DFT results

Q: What does GGA-PBEsol give for orthorhombic SnCa3F2 (Cmcm) (pressurized to 1 GPa)?
A: The median energy of optical excitations is 2.163 eV.

Task: estimate the WC result for trigonal AgRbSiCl6 (P312).
Answer: median energy of optical excitations 8.926 eV